Simulation summary

With r2SCAN meta-GGA, we obtain for the (100) surface plane of Mn₆RhAl [Amm2] a surface energy γ of 1.68 J m-2.
With r2SCAN meta-GGA, we obtain for the (112) surface of MnFe3N4 [I-42m] a surface energy γ of 1.32 J m-2.